Simulation summary

With MS-B86bl, we obtain for ReFeB$_2$ [Amm2] a formation energy of -0.20 eV per atom.